Computed values

bare Ir(111), surface Ir atom (bonded to 9 Ir, and to N of the adsorbate; level with the adsorbate-free surface's top heavy atom; one of 3 alike) beside the adsorbed product of the step N2H4 → NHNH2* + H* (N2H4 dissociates at a bond to H), coverage 0.98 per nm² / r²SCAN+rVV10 (remark: the product may have lower forms) / lower end of the Ir–Ir bond-length range: 2.64 Å / largest bond length d(Ir–Ir): 2.80 Å / Ir–N(ads) bond length: 2.13 Å